Calculated properties

## tetragonal Ta₃Fe₂ intermetallic [I4/mmm, No. 139]
PET-OMat-S (machine-learned potential) results
K_0: 195 GPa

## HfSc2Cu [P4/mmm]
rSCAN results
calculated band gap: 0.00 eV